Relaxed structures from a DFT study of Ag on Pt's site at the 1/2⟨110⟩ edge dislocation in Pt (Fm-3m)

They can include metastable forms and reference structures, such as a clean host or a free molecule. Learned potentials proposed many of the starting structures, and made any amorphous part.

The host alone in the dipole's cell (Pt744), relaxed in PBEsol:
744
Lattice="43.3988 0 0 0.072 27.0599 2.4003 0 0 9.6012" pbc="T T T"
Pt 17.412 1.173 0.75
Pt 43.316 1.232 0.742
Pt 14.518 1.335 0.722
Pt 2.808 1.381 0.715
Pt 5.726 1.518 0.681
Pt 11.602 1.488 0.688
Pt 8.665 1.58 0.66
Pt 23.445 7.534 0.747
Pt 37.279 7.599 0.739
Pt 20.682 7.667 0.737
Pt 40.041 7.737 0.734
Pt 17.937 7.819 0.743
Pt 42.78 7.883 0.747
Pt 28.937 0.619 0.839
Pt 26.064 0.703 0.82
Pt 31.804 0.658 0.829
Pt 23.182 0.847 0.796
Pt 34.682 0.779 0.806
Pt 37.563 0.927 0.787
Pt 20.296 1.009 0.774
Pt 40.439 1.08 0.767
Pt 26.211 7.436 0.76
Pt 28.977 7.391 0.767
Pt 31.742 7.409 0.764
Pt 34.511 7.485 0.752
Pt 2.082 8.025 0.79
Pt 15.229 7.973 0.778
Pt 12.57 8.113 0.848
Pt 4.732 8.146 0.865
Pt 9.952 8.165 0.94
Pt 7.347 8.165 0.952
Pt 4.16 3.632 1.438
Pt 13.181 3.594 1.448
Pt 7.147 3.736 1.367
Pt 10.206 3.72 1.379
Pt 38.896 3.205 1.547
Pt 18.976 3.287 1.53
Pt 16.093 3.446 1.497
Pt 41.762 3.354 1.523
Pt 1.244 3.5 1.489
Pt 27.671 16.542 1.509
Pt 30.36 16.528 1.5
Pt 24.975 16.621 1.536
Pt 33.056 16.572 1.528
Pt 27.537 2.889 1.6
Pt 30.361 2.869 1.604
Pt 33.192 2.94 1.588
Pt 24.699 2.989 1.579
Pt 21.844 3.13 1.555
Pt 36.039 3.062 1.568
Pt 27.621 9.681 1.561
Pt 30.361 9.668 1.561
Pt 33.1 9.714 1.558
Pt 24.885 9.754 1.558
Pt 35.836 9.81 1.553
Pt 22.155 9.873 1.556
Pt 38.565 9.943 1.554
Pt 19.439 10.027 1.564
Pt 41.279 10.098 1.567
Pt 16.738 10.197 1.588
Pt 0.58 10.257 1.594
Pt 3.273 10.402 1.622
Pt 14.047 10.358 1.615
Pt 5.969 10.489 1.647
Pt 11.354 10.469 1.641
Pt 35.75 16.688 1.553
Pt 22.284 16.767 1.562
Pt 38.444 16.843 1.582
Pt 19.589 16.937 1.589
Pt 41.149 17.002 1.604
Pt 0.471 17.15 1.612
Pt 16.879 17.1 1.604
Pt 14.154 17.236 1.606
Pt 3.203 17.269 1.608
Pt 5.941 17.346 1.603
Pt 11.42 17.329 1.602
Pt 8.681 17.368 1.601
Pt 8.66 10.507 1.666
Pt 8.688 5.866 1.974
Pt 5.533 5.843 2.118
Pt 2.531 5.758 2.249
Pt 11.842 5.82 2.151
Pt 29.035 18.881 2.199
Pt 31.641 18.859 2.244
Pt 20.533 5.422 2.327
Pt 37.377 5.354 2.34
Pt 40.202 5.492 2.32
Pt 17.694 5.571 2.301
Pt 43.044 5.632 2.295
Pt 14.817 5.712 2.26
Pt 26.425 18.881 2.276
Pt 34.267 18.932 2.334
Pt 4.418 26.31 2.348
Pt 28.963 5.125 2.381
Pt 31.757 5.146 2.376
Pt 26.165 5.177 2.37
Pt 34.561 5.232 2.36
Pt 23.356 5.284 2.35
Pt 29.001 11.949 2.361
Pt 26.279 11.996 2.363
Pt 31.724 11.967 2.362
Pt 34.446 12.041 2.363
Pt 23.561 12.097 2.366
Pt 20.851 12.245 2.371
Pt 37.163 12.164 2.365
Pt 39.872 12.318 2.374
Pt 18.147 12.415 2.383
Pt 42.578 12.48 2.388
Pt 1.885 12.632 2.4
Pt 15.444 12.582 2.395
Pt 4.597 12.743 2.408
Pt 12.735 12.714 2.404
Pt 7.311 12.796 2.412
Pt 10.022 12.786 2.411
Pt 23.786 18.999 2.358
Pt 36.938 19.066 2.395
Pt 21.097 19.15 2.408
Pt 39.657 19.211 2.425
Pt 18.365 19.305 2.425
Pt 15.608 19.448 2.42
Pt 42.407 19.355 2.429
Pt 1.774 19.486 2.419
Pt 4.543 19.587 2.406
Pt 7.31 19.64 2.396
Pt 10.075 19.631 2.397
Pt 12.842 19.562 2.407
Pt 36.299 25.715 2.437
Pt 21.693 25.793 2.423
Pt 39.183 25.865 2.411
Pt 18.806 25.957 2.397
Pt 42.058 26.017 2.388
Pt 15.921 26.12 2.375
Pt 1.537 26.169 2.369
Pt 13.036 26.275 2.353
Pt 27.52 25.494 2.49
Pt 30.463 25.463 2.5
Pt 24.595 25.632 2.453
Pt 33.393 25.569 2.466
Pt 1.36 1.307 3.129
Pt 15.967 1.255 3.136
Pt 13.063 1.414 3.107
Pt 4.264 1.453 3.1
Pt 10.136 1.548 3.07
Pt 7.193 1.566 3.065
Pt 35.895 7.538 3.145
Pt 22.062 7.597 3.141
Pt 19.306 7.742 3.137
Pt 38.662 7.667 3.135
Pt 41.414 7.81 3.138
Pt 27.502 0.648 3.232
Pt 30.369 0.623 3.238
Pt 33.243 0.714 3.218
Pt 24.624 0.771 3.207
Pt 21.739 0.927 3.186
Pt 36.123 0.852 3.197
Pt 39.001 1.004 3.178
Pt 18.854 1.091 3.163
Pt 41.877 1.156 3.155
Pt 27.594 7.406 3.165
Pt 30.36 7.392 3.167
Pt 33.126 7.441 3.159
Pt 24.828 7.48 3.154
Pt 16.577 7.897 3.157
Pt 0.738 7.955 3.165
Pt 13.893 8.047 3.209
Pt 3.413 8.091 3.224
Pt 30.364 14.236 3.151
Pt 24.94 14.329 3.158
Pt 27.652 14.251 3.152
Pt 33.077 14.284 3.155
Pt 35.79 14.391 3.163
Pt 22.231 14.465 3.168
Pt 38.496 14.54 3.175
Pt 19.528 14.633 3.18
Pt 41.202 14.702 3.189
Pt 16.824 14.803 3.191
Pt 0.512 14.858 3.198
Pt 14.113 14.948 3.197
Pt 3.228 14.984 3.201
Pt 11.395 15.044 3.199
Pt 5.949 15.063 3.201
Pt 8.672 15.086 3.201
Pt 40.861 21.53 3.246
Pt 17.132 21.624 3.233
Pt 0.288 21.669 3.225
Pt 3.105 21.793 3.205
Pt 14.31 21.76 3.211
Pt 5.91 21.883 3.188
Pt 8.705 21.91 3.182
Pt 11.501 21.864 3.191
Pt 6.042 8.174 3.312
Pt 11.258 8.158 3.294
Pt 22.841 21.333 3.297
Pt 35.125 21.267 3.321
Pt 38.017 21.39 3.272
Pt 19.969 21.476 3.258
Pt 8.649 8.152 3.365
Pt 25.804 21.221 3.397
Pt 32.106 21.186 3.464
Pt 28.953 21.169 3.584
Pt 5.642 3.694 3.805
Pt 8.679 3.743 3.753
Pt 11.704 3.664 3.817
Pt 20.412 3.208 3.944
Pt 40.328 3.28 3.936
Pt 17.537 3.367 3.915
Pt 43.2 3.428 3.908
Pt 14.642 3.522 3.876
Pt 2.696 3.568 3.866
Pt 29.017 16.528 3.898
Pt 31.707 16.541 3.914
Pt 26.323 16.571 3.924
Pt 34.404 16.622 3.94
Pt 23.629 16.688 3.948
Pt 26.121 2.932 3.99
Pt 28.95 2.867 4.005
Pt 31.775 2.895 3.998
Pt 34.614 2.997 3.978
Pt 23.274 3.057 3.967
Pt 37.466 3.132 3.958
Pt 26.252 9.711 3.96
Pt 28.991 9.667 3.962
Pt 31.731 9.684 3.96
Pt 23.519 9.808 3.956
Pt 34.469 9.757 3.955
Pt 20.795 9.947 3.958
Pt 37.202 9.873 3.952
Pt 39.924 10.019 3.959
Pt 18.087 10.111 3.974
Pt 42.631 10.178 3.98
Pt 1.927 10.334 4.009
Pt 15.392 10.28 4.002
Pt 12.701 10.422 4.028
Pt 4.62 10.455 4.034
Pt 37.096 16.763 3.968
Pt 20.938 16.852 3.976
Pt 39.795 16.923 3.995
Pt 18.236 17.021 3.999
Pt 42.508 17.078 4.01
Pt 1.836 17.214 4.011
Pt 15.518 17.172 4.006
Pt 4.572 17.314 4.006
Pt 12.788 17.289 4.004
Pt 7.311 17.365 4.002
Pt 10.051 17.356 4.001
Pt 39.298 23.667 4.043
Pt 18.685 23.76 4.03
Pt 42.165 23.816 4.018
Pt 15.817 23.916 4.005
Pt 1.624 23.96 3.998
Pt 4.471 24.085 3.977
Pt 12.964 24.055 3.982
Pt 7.304 24.162 3.959
Pt 10.127 24.15 3.962
Pt 7.316 10.505 4.061
Pt 10.005 10.495 4.056
Pt 33.495 23.391 4.132
Pt 24.476 23.452 4.109
Pt 36.415 23.522 4.078
Pt 21.567 23.601 4.061
Pt 27.444 23.321 4.177
Pt 30.5 23.295 4.201
Pt 7.119 5.864 4.41
Pt 10.266 5.852 4.441
Pt 4.008 5.808 4.603
Pt 13.348 5.772 4.622
Pt 27.732 18.867 4.629
Pt 30.337 18.872 4.606
Pt 21.946 5.351 4.739
Pt 38.788 5.422 4.731
Pt 19.116 5.496 4.715
Pt 16.263 5.643 4.684
Pt 41.62 5.563 4.709
Pt 1.079 5.698 4.677
Pt 25.111 18.931 4.721
Pt 32.95 18.881 4.692
Pt 11.596 26.341 4.741
Pt 5.856 26.368 4.736
Pt 8.725 26.417 4.723
Pt 27.565 5.142 4.778
Pt 30.359 5.126 4.781
Pt 24.762 5.225 4.761
Pt 33.158 5.183 4.769
Pt 35.968 5.289 4.75
Pt 24.919 12.04 4.765
Pt 27.64 11.965 4.763
Pt 30.362 11.95 4.762
Pt 33.085 11.997 4.763
Pt 35.805 12.097 4.764
Pt 22.205 12.166 4.768
Pt 38.518 12.239 4.769
Pt 19.498 12.329 4.777
Pt 41.225 12.399 4.781
Pt 16.796 12.501 4.79
Pt 0.531 12.559 4.795
Pt 3.24 12.694 4.804
Pt 14.09 12.654 4.8
Pt 5.954 12.777 4.811
Pt 8.666 12.799 4.812
Pt 11.379 12.758 4.808
Pt 35.596 18.997 4.769
Pt 22.448 19.073 4.787
Pt 38.292 19.138 4.814
Pt 19.736 19.228 4.82
Pt 41.029 19.284 4.83
Pt 0.39 19.423 4.825
Pt 16.989 19.379 4.824
Pt 3.159 19.541 4.813
Pt 14.225 19.51 4.814
Pt 5.927 19.62 4.8
Pt 8.693 19.644 4.796
Pt 11.458 19.604 4.802
Pt 23.141 25.712 4.838
Pt 37.743 25.79 4.824
Pt 20.248 25.874 4.81
Pt 40.621 25.941 4.799
Pt 17.364 26.039 4.786
Pt 0.098 26.094 4.778
Pt 2.978 26.243 4.759
Pt 14.478 26.2 4.765
Pt 28.99 25.457 4.902
Pt 31.931 25.507 4.886
Pt 26.055 25.557 4.871
Pt 34.85 25.641 4.851
Pt 43.316 1.232 5.543
Pt 14.518 1.335 5.522
Pt 2.808 1.381 5.516
Pt 5.725 1.518 5.482
Pt 11.602 1.488 5.488
Pt 8.665 1.58 5.461
Pt 23.445 7.534 5.547
Pt 37.279 7.599 5.54
Pt 20.682 7.667 5.538
Pt 40.041 7.737 5.535
Pt 17.937 7.819 5.544
Pt 42.78 7.883 5.548
Pt 28.937 0.619 5.64
Pt 26.064 0.703 5.62
Pt 31.804 0.658 5.629
Pt 23.182 0.847 5.596
Pt 34.682 0.779 5.607
Pt 37.563 0.927 5.588
Pt 20.296 1.009 5.575
Pt 40.439 1.08 5.567
Pt 17.412 1.173 5.55
Pt 26.211 7.436 5.561
Pt 28.977 7.391 5.568
Pt 31.742 7.409 5.564
Pt 34.511 7.485 5.552
Pt 2.082 8.025 5.591
Pt 15.229 7.973 5.579
Pt 12.57 8.113 5.649
Pt 29.008 14.236 5.551
Pt 26.296 14.283 5.555
Pt 31.72 14.252 5.553
Pt 34.434 14.33 5.559
Pt 23.585 14.391 5.563
Pt 20.88 14.547 5.574
Pt 37.143 14.462 5.569
Pt 39.849 14.621 5.583
Pt 18.177 14.72 5.586
Pt 42.555 14.782 5.595
Pt 1.869 14.926 5.6
Pt 15.47 14.88 5.595
Pt 4.588 15.03 5.601
Pt 12.755 15.003 5.598
Pt 7.311 15.082 5.602
Pt 10.034 15.073 5.601
Pt 18.548 21.551 5.645
Pt 42.275 21.6 5.636
Pt 1.698 21.734 5.615
Pt 15.719 21.695 5.622
Pt 4.509 21.844 5.596
Pt 12.904 21.818 5.6
Pt 7.308 21.906 5.583
Pt 10.102 21.896 5.585
Pt 4.732 8.146 5.665
Pt 9.952 8.165 5.741
Pt 24.307 21.271 5.733
Pt 36.581 21.326 5.692
Pt 21.398 21.403 5.675
Pt 39.442 21.459 5.658
Pt 7.347 8.165 5.753
Pt 33.643 21.219 5.773
Pt 27.37 21.187 5.903
Pt 30.519 21.169 5.966
Pt 4.16 3.632 6.238
Pt 13.181 3.594 6.249
Pt 7.147 3.735 6.168
Pt 10.206 3.72 6.179
Pt 38.896 3.205 6.348
Pt 18.976 3.287 6.331
Pt 16.093 3.446 6.298
Pt 41.762 3.354 6.324
Pt 1.244 3.5 6.29
Pt 27.671 16.542 6.309
Pt 30.36 16.528 6.301
Pt 24.975 16.621 6.337
Pt 33.056 16.572 6.328
Pt 27.537 2.889 6.4
Pt 30.361 2.869 6.405
Pt 33.192 2.94 6.389
Pt 24.699 2.989 6.379
Pt 21.844 3.13 6.356
Pt 36.039 3.062 6.368
Pt 27.621 9.681 6.362
Pt 30.361 9.668 6.362
Pt 33.1 9.714 6.358
Pt 24.885 9.754 6.358
Pt 35.836 9.81 6.354
Pt 22.155 9.873 6.356
Pt 38.565 9.943 6.354
Pt 19.439 10.027 6.365
Pt 41.279 10.098 6.368
Pt 16.738 10.197 6.388
Pt 0.58 10.257 6.395
Pt 3.273 10.402 6.422
Pt 14.047 10.358 6.416
Pt 5.969 10.489 6.448
Pt 11.354 10.469 6.441
Pt 35.75 16.688 6.353
Pt 22.284 16.767 6.362
Pt 38.444 16.843 6.383
Pt 19.589 16.937 6.39
Pt 41.149 17.002 6.405
Pt 0.471 17.15 6.412
Pt 16.879 17.1 6.405
Pt 14.154 17.236 6.406
Pt 3.203 17.269 6.409
Pt 5.941 17.346 6.404
Pt 11.42 17.329 6.403
Pt 8.681 17.368 6.401
Pt 20.124 23.68 6.444
Pt 40.732 23.742 6.43
Pt 17.25 23.839 6.417
Pt 0.196 23.889 6.408
Pt 3.049 24.026 6.388
Pt 14.389 23.989 6.394
Pt 5.89 24.133 6.367
Pt 11.543 24.111 6.371
Pt 8.715 24.169 6.358
Pt 8.66 10.507 6.466
Pt 25.95 23.381 6.54
Pt 23.017 23.524 6.483
Pt 34.962 23.455 6.503
Pt 37.859 23.594 6.459
Pt 28.966 23.293 6.608
Pt 32.01 23.331 6.566
Pt 8.688 5.866 6.775
Pt 5.533 5.843 6.918
Pt 2.531 5.758 7.05
Pt 11.842 5.82 6.951
Pt 29.035 18.881 7
Pt 31.641 18.859 7.045
Pt 20.533 5.422 7.128
Pt 37.377 5.354 7.141
Pt 40.202 5.492 7.121
Pt 17.694 5.571 7.102
Pt 43.044 5.632 7.095
Pt 14.817 5.712 7.061
Pt 26.425 18.882 7.076
Pt 34.267 18.932 7.134
Pt 4.418 26.31 7.148
Pt 7.292 26.408 7.127
Pt 10.159 26.393 7.13
Pt 28.963 5.125 7.181
Pt 31.757 5.146 7.177
Pt 26.165 5.177 7.171
Pt 34.561 5.232 7.161
Pt 23.356 5.284 7.151
Pt 29.001 11.949 7.162
Pt 26.279 11.996 7.164
Pt 31.724 11.967 7.162
Pt 34.446 12.041 7.163
Pt 23.561 12.097 7.166
Pt 20.851 12.245 7.172
Pt 37.163 12.164 7.166
Pt 39.872 12.318 7.175
Pt 18.147 12.415 7.183
Pt 42.578 12.48 7.188
Pt 1.885 12.632 7.2
Pt 15.444 12.582 7.196
Pt 4.597 12.743 7.208
Pt 12.735 12.714 7.205
Pt 7.311 12.796 7.213
Pt 10.022 12.786 7.211
Pt 23.786 18.999 7.158
Pt 36.938 19.066 7.196
Pt 21.097 19.15 7.208
Pt 39.657 19.211 7.226
Pt 18.365 19.305 7.225
Pt 15.608 19.448 7.221
Pt 42.407 19.355 7.229
Pt 1.774 19.486 7.22
Pt 4.543 19.587 7.206
Pt 7.31 19.64 7.197
Pt 10.075 19.631 7.198
Pt 12.842 19.562 7.208
Pt 36.299 25.715 7.238
Pt 21.693 25.793 7.224
Pt 39.183 25.865 7.211
Pt 18.806 25.957 7.197
Pt 42.058 26.017 7.188
Pt 15.921 26.12 7.175
Pt 1.537 26.169 7.169
Pt 13.036 26.275 7.153
Pt 27.52 25.494 7.291
Pt 30.463 25.463 7.3
Pt 24.595 25.632 7.253
Pt 33.393 25.569 7.267
Pt 1.36 1.307 7.93
Pt 15.967 1.255 7.937
Pt 13.063 1.414 7.907
Pt 4.264 1.453 7.901
Pt 10.136 1.548 7.87
Pt 7.193 1.566 7.866
Pt 35.895 7.538 7.946
Pt 22.062 7.597 7.942
Pt 19.306 7.742 7.938
Pt 38.662 7.667 7.936
Pt 41.414 7.81 7.939
Pt 27.502 0.648 8.033
Pt 30.369 0.623 8.039
Pt 33.243 0.714 8.018
Pt 24.624 0.771 8.008
Pt 21.739 0.927 7.986
Pt 36.123 0.852 7.997
Pt 39.001 1.004 7.979
Pt 18.854 1.091 7.964
Pt 41.877 1.156 7.956
Pt 27.594 7.406 7.966
Pt 30.36 7.392 7.968
Pt 33.126 7.441 7.959
Pt 24.828 7.48 7.954
Pt 16.577 7.897 7.957
Pt 0.738 7.955 7.966
Pt 13.893 8.047 8.01
Pt 3.413 8.091 8.025
Pt 30.364 14.236 7.951
Pt 24.94 14.329 7.959
Pt 27.652 14.251 7.953
Pt 33.077 14.284 7.956
Pt 35.79 14.391 7.964
Pt 22.231 14.465 7.968
Pt 38.496 14.54 7.976
Pt 19.528 14.633 7.98
Pt 41.202 14.702 7.989
Pt 16.824 14.803 7.992
Pt 0.512 14.858 7.998
Pt 14.113 14.948 7.997
Pt 3.228 14.984 8.001
Pt 11.395 15.045 8
Pt 5.949 15.063 8.002
Pt 8.672 15.086 8.002
Pt 40.861 21.53 8.046
Pt 17.132 21.624 8.034
Pt 0.288 21.669 8.026
Pt 3.105 21.793 8.006
Pt 14.31 21.76 8.011
Pt 5.91 21.883 7.988
Pt 8.705 21.91 7.982
Pt 11.501 21.864 7.991
Pt 6.042 8.174 8.112
Pt 11.258 8.158 8.095
Pt 22.841 21.333 8.098
Pt 35.125 21.267 8.122
Pt 38.017 21.39 8.073
Pt 19.969 21.476 8.059
Pt 8.649 8.152 8.166
Pt 25.804 21.221 8.197
Pt 32.106 21.186 8.264
Pt 28.953 21.169 8.385
Pt 5.642 3.694 8.605
Pt 8.679 3.743 8.554
Pt 11.704 3.664 8.617
Pt 20.412 3.208 8.744
Pt 40.328 3.28 8.737
Pt 17.537 3.367 8.716
Pt 43.2 3.428 8.709
Pt 14.642 3.522 8.676
Pt 2.696 3.568 8.667
Pt 29.017 16.528 8.698
Pt 31.707 16.541 8.714
Pt 26.323 16.571 8.724
Pt 34.404 16.622 8.741
Pt 23.629 16.688 8.749
Pt 26.121 2.932 8.791
Pt 28.95 2.867 8.806
Pt 31.775 2.895 8.799
Pt 34.614 2.997 8.779
Pt 23.274 3.057 8.768
Pt 37.466 3.132 8.758
Pt 26.252 9.711 8.76
Pt 28.991 9.667 8.763
Pt 31.731 9.684 8.761
Pt 23.519 9.808 8.757
Pt 34.469 9.757 8.756
Pt 20.795 9.947 8.759
Pt 37.202 9.873 8.753
Pt 39.924 10.019 8.759
Pt 18.087 10.111 8.775
Pt 42.631 10.178 8.78
Pt 1.927 10.334 8.81
Pt 15.392 10.28 8.803
Pt 12.701 10.422 8.829
Pt 4.62 10.455 8.834
Pt 37.096 16.763 8.768
Pt 20.938 16.852 8.777
Pt 39.795 16.923 8.796
Pt 18.236 17.021 8.799
Pt 42.508 17.078 8.81
Pt 1.836 17.214 8.812
Pt 15.518 17.172 8.807
Pt 4.572 17.314 8.807
Pt 12.788 17.289 8.805
Pt 7.311 17.365 8.802
Pt 10.051 17.356 8.802
Pt 39.298 23.667 8.844
Pt 18.685 23.76 8.83
Pt 42.165 23.816 8.819
Pt 15.817 23.916 8.806
Pt 1.624 23.96 8.798
Pt 4.471 24.085 8.777
Pt 12.964 24.055 8.782
Pt 7.304 24.162 8.76
Pt 10.127 24.15 8.762
Pt 7.316 10.505 8.862
Pt 10.005 10.495 8.857
Pt 33.495 23.391 8.932
Pt 24.476 23.452 8.91
Pt 36.415 23.522 8.879
Pt 21.567 23.601 8.862
Pt 27.444 23.321 8.978
Pt 30.5 23.295 9.001
Pt 7.119 5.864 9.211
Pt 10.266 5.852 9.242
Pt 4.008 5.808 9.403
Pt 13.348 5.772 9.423
Pt 27.732 18.867 9.43
Pt 30.337 18.872 9.407
Pt 21.946 5.351 9.54
Pt 38.788 5.422 9.531
Pt 19.116 5.496 9.516
Pt 16.263 5.643 9.485
Pt 41.62 5.563 9.51
Pt 1.079 5.698 9.477
Pt 25.111 18.931 9.521
Pt 32.95 18.881 9.492
Pt 11.596 26.341 9.541
Pt 5.856 26.368 9.537
Pt 8.725 26.417 9.524
Pt 27.565 5.142 9.578
Pt 30.359 5.126 9.581
Pt 24.762 5.225 9.562
Pt 33.158 5.183 9.57
Pt 35.968 5.289 9.551
Pt 24.919 12.04 9.565
Pt 27.64 11.965 9.563
Pt 30.362 11.95 9.562
Pt 33.085 11.997 9.563
Pt 35.805 12.097 9.564
Pt 22.205 12.166 9.569
Pt 38.518 12.239 9.57
Pt 19.498 12.329 9.577
Pt 41.225 12.399 9.582
Pt 16.796 12.501 9.59
Pt 0.531 12.559 9.595
Pt 3.24 12.694 9.605
Pt 14.09 12.654 9.601
Pt 5.954 12.777 9.611
Pt 8.666 12.799 9.613
Pt 11.379 12.758 9.609
Pt 35.596 18.997 9.569
Pt 22.448 19.073 9.588
Pt 38.292 19.138 9.615
Pt 19.736 19.228 9.621
Pt 41.029 19.284 9.63
Pt 0.39 19.423 9.626
Pt 16.989 19.379 9.625
Pt 3.159 19.541 9.613
Pt 14.225 19.51 9.615
Pt 5.927 19.62 9.601
Pt 8.693 19.644 9.596
Pt 11.458 19.604 9.602
Pt 23.141 25.712 9.639
Pt 37.743 25.79 9.624
Pt 20.248 25.874 9.61
Pt 40.621 25.941 9.599
Pt 17.364 26.039 9.586
Pt 0.098 26.094 9.579
Pt 2.978 26.243 9.56
Pt 14.478 26.2 9.565
Pt 28.99 25.457 9.702
Pt 31.931 25.507 9.686
Pt 26.055 25.557 9.672
Pt 34.85 25.641 9.652
Pt 29.008 14.236 10.352
Pt 26.296 14.283 10.356
Pt 31.72 14.252 10.353
Pt 34.434 14.33 10.36
Pt 23.585 14.391 10.363
Pt 20.88 14.547 10.374
Pt 37.143 14.462 10.369
Pt 39.849 14.621 10.383
Pt 18.177 14.72 10.387
Pt 42.555 14.782 10.395
Pt 1.869 14.926 10.401
Pt 15.47 14.88 10.395
Pt 4.588 15.03 10.402
Pt 12.755 15.003 10.399
Pt 7.311 15.082 10.402
Pt 10.034 15.073 10.401
Pt 18.548 21.551 10.446
Pt 42.275 21.6 10.436
Pt 1.698 21.734 10.416
Pt 15.719 21.695 10.422
Pt 4.509 21.844 10.396
Pt 12.904 21.818 10.401
Pt 7.308 21.906 10.384
Pt 10.102 21.896 10.385
Pt 24.307 21.271 10.533
Pt 36.581 21.326 10.492
Pt 21.398 21.403 10.476
Pt 39.442 21.459 10.458
Pt 33.643 21.219 10.574
Pt 27.37 21.187 10.703
Pt 30.519 21.169 10.767
Pt 20.124 23.68 11.245
Pt 40.732 23.742 11.231
Pt 17.25 23.839 11.218
Pt 0.196 23.889 11.209
Pt 3.049 24.026 11.188
Pt 14.389 23.989 11.194
Pt 5.89 24.133 11.168
Pt 11.543 24.111 11.172
Pt 8.715 24.169 11.158
Pt 25.95 23.381 11.341
Pt 23.017 23.524 11.283
Pt 34.962 23.455 11.303
Pt 37.859 23.594 11.26
Pt 28.966 23.293 11.408
Pt 32.01 23.331 11.366
Pt 7.292 26.408 11.927
Pt 10.159 26.393 11.93
